With PBE, we obtain for klockmannite copper(II) selenide a D(E) averaged from about 0.4 eV below to about 0.4 eV above EF of 0.356 states/eV per atom.
With PBEsol, we obtain for Zr5CuSn3 [P63/mcm] a D(E) averaged from about 0.4 eV below to about 0.4 eV above EF of 0.751 states/eV per atom.
Calculations on Sc2Ge3Se6 [R3m] with PBEsol yield a D(E) averaged from about 0.4 eV below to about 0.4 eV above EF of 0.197 states/eV per atom.
With PBEsol, we obtain for Ru5CuAl6 [Cmmm] (uniaxially strained by -1.2% along [001]) a D(E) averaged from about 0.4 eV below to about 0.4 eV above EF of 0.496 states/eV per atom, a strain energy per atom of 1.394 meV per atom and a uniaxial normal stress (compression negative) of -2.989 GPa.